First-principles data

BiPr2O2 (101) (I4/mmm, #139) (outermost layer half a plane of Bi, subsurface O) was studied in r2SCAN, where its electron work function equals 3.79 eV.

The (101) surface of NbRh (Pmma) (ending in Rh over Nb) was studied in r2SCAN, where its outward relaxation of surface Rh atoms relative to the slab center equals -0.15 angstrom.

K3NS2O6·H2O (001) (P-1, #2) (outermost layer H, subsurface KO, from the bulk band edges) was studied in r2SCAN, where its ionisation energy equals 6.12 eV.

Within r2SCAN, the (0001) surface of MgGeF6 (R-3) (ending in half a plane of Mg over 3 F) is found to have a surface formation energy of 0.76 J/m^2.

Within r2SCAN, the C_La defect in hexagonal lanthanum oxide (remark: C_La(-3) can rearrange into a lower defect; C_La can rearrange into a lower defect; the host may rearrange around C_La(-3)) is found to have a metastable ε(-2/-3) − Ev of 3.15 eV.

Within HSE06, ZnBeSi2P4 (001) (I-4, #82) (outermost layer half a plane of P, subsurface BeSi, from the bulk band edges) is found to have an ionisation energy of 6.36 eV.

Within r2SCAN, AgMg11La (010) (C2/m, #12) (outermost layer 2 Mg, subsurface 2 Mg and 2 Mg and, on the other side, outermost layer 2 Mg, subsurface 2 Mg and LaMgAg) is found to have an average surface energy of 0.92 J/m^2 and a tensile surface stress averaged over both faces and all in-plane directions of 0.3 N/m.

In2AgAsSe2 (101) (I-4m2, #119) (outermost layer Se, subsurface In and, on the other side, outermost layer In, subsurface As) was studied in r2SCAN+rVV10, where its average surface energy equals 0.63 J/m^2 and its tensile surface stress averaged over both faces and all in-plane directions equals 0.2 N/m.

In3P2O8 (110) (I-43d, #220) (outermost layer half a plane of O, subsurface O (out of PO3), half a plane of In2P2O4, PO2 (out of PO3), half a plane of O and In4O2, from the bulk band edges) was studied in r2SCAN, where its ionisation energy equals 7.63 eV.

PaRbS3 (Pm-3m, #221) was studied in r2SCAN+rVV10 with HSE06 band edges (remark: only lower bounds), where its p-type Fermi-level pinning energy relative to the valence band maximum equals -0.17 eV and its n-type pinning energy below the conduction band minimum equals -0.14 eV.

The V_Ge^{×} defect in MnCo2Ge (Fm-3m, #225) (Ge-rich) was studied in r2SCAN (remark: ends as Co on Ge's site beside a vacancy of Co), where its energy of formation with atoms fixed at their unrelaxed positions equals 4.50 eV and its total magnetic moment change ΔM equals 2.3 μ_B.

O vacancy migration in Nb14Ba4O23 (Cmmm, #65) (path: the easiest) was studied in r2SCAN on a learned potential's paths, where its migration barrier Em equals 1.01 eV.

Within r2SCAN+rVV10, alpha-vanadium pentoxide is found to have an E_above_hull of 13 meV atom⁻¹, an atomisation energy per atom of 5.94 eV per atom and a ρ of 3.50 g/cm3. In experiments on it, the cohesive energy is 3802 kJ/mol (orthorhombic, atomization energy at 0 K) and the density is 3.36 g/cm³ (293 K).

Within HSE06, N on O's site next to N on O's site in alpha-Al2O3 (R-3c) (remark: N_O–N_O(+4) may not be converged; the host may rearrange around N_O–N_O(+3); the host may rearrange around N_O–N_O(+4)) is found to have an ε(+4/+3) − Ev of 0.65 eV and an Ec − ε(+4/+3) of 7.45 eV.

Within r2SCAN with HSE06 band edges, the Sb_Ge defect in AGGS (I-4, #82) is found to have a ZPL energy for hole capture by the -1 charge state of 1.65 eV, a dFC (hole capture, initial charge state -1) of 0.47 eV, an avg. phonon energy (h⁺ capture at q = -1) of 26 meV, a lower-bound Huang-Rhys factor for capture of a hole by the defect with charge -1 of 18.5, a classical barrier for nonradiative hole capture in charge state -1 of 0.73 eV and a peak emission energy Eem for hole capture at charge -1 (if radiative) of 1.18 eV.

The Se_Cl defect in tungsten dichloride dioxide (Pmc21, #26) (in equilibrium with the host's decomposition products) was studied in r2SCAN+rVV10 with HSE06 band edges (remark: further charges may be stable), where its E_form at the VBM (q = +3) equals -3.04 eV, its E_form at the VBM (q = +2) equals -1.89 eV, its E_form at the VBM (q = +1) equals -0.60 eV, its E_form at the VBM (q = 0) equals 1.49 eV and its E_form at the VBM (q = -1) equals 3.76 eV.